{"compound": "LiInO", "space_group": "#123", "system": "under 2.5 GPa pressure", "method": "PBEsol", "lattice constant a [Å]": 2.944, "lattice constant c [Å]": 4.436, "density [g/cm³]": 5.950, "mean distance to the nearest neighbour [Å]": 2.127, "shortest distance from In to its first shell of neighbours [Å]": 2.218, "longest distance from In to its first shell of neighbours [Å]": 2.218}
{"compound": "Pt2GeSi", "space_group": "Pmn21", "method": "PBEsol", "lattice constant a [Å]": 3.626, "lattice constant b [Å]": 5.707, "lattice constant c [Å]": 6.015, "density [g/cm³]": 13.10, "mean distance to the nearest neighbour [Å]": 2.461, "shortest distance from Pt to its first shell of neighbours [Å]": 2.424}
{"compound": "Sn2Ge3Si3", "space_group": "P3m1", "system": "at 2 GPa", "method": "PBEsol", "lattice constant a [Å]": 4.046, "lattice constant c [Å]": 13.36, "density [g/cm³]": 4.729, "mean distance to the nearest neighbour [Å]": 2.455, "shortest distance from Si to its first shell of neighbours [Å]": 2.391, "longest distance from Si to its first shell of neighbours [Å]": 2.583}
{"compound": "ZnSiPBi", "space_group": "#160", "method": "PBE", "lattice constant a [Å]": 4.068, "lattice constant c [Å]": 21.06, "density [g/cm³]": 5.503, "mean distance to the nearest neighbour [Å]": 2.456}